First-principles data

At the r2SCAN level, Sr3In2Si4 (C2/m) (remark: metallic, and in good metals electrons carry most of the heat) shows a bulk over shear modulus of 1.67, a longitudinal sound speed of 4.53 km/s, a transverse sound speed of 2.61 km/s, a mean sound speed of 2.90 km/s, a Debye temperature of 292 K and a minimum lattice thermal conductivity of 0.62 W/(m K).
According to r2SCAN, Zn3(HPO4)(SeO3)2·H2O (P-1) has a bulk over shear modulus of 2.36, a longitudinal sound speed of 4.78 km/s, a transverse sound speed of 2.49 km/s, a mean sound speed of 2.78 km/s, a Debye temperature of 366 K and a minimum lattice thermal conductivity of 1.1 W/(m K).
At the r2SCAN level, BaPt3P (P4/nmm) (remark: metallic, and in good metals electrons carry most of the heat) shows a bulk over shear modulus of 2.65, a longitudinal sound speed of 3.88 km/s, a transverse sound speed of 1.95 km/s, a mean sound speed of 2.18 km/s, a Debye temperature of 241 K and a minimum lattice thermal conductivity of 0.60 W/(m K).
At the r2SCAN level, Ti3Ru2 (#123) (remark: metallic, and in good metals electrons carry most of the heat) shows a bulk over shear modulus of 1.95, a longitudinal sound speed of 6.46 km/s, a transverse sound speed of 3.57 km/s, a mean sound speed of 3.97 km/s, a Debye temperature of 480 K and a minimum lattice thermal conductivity of 1.2 W/(m K).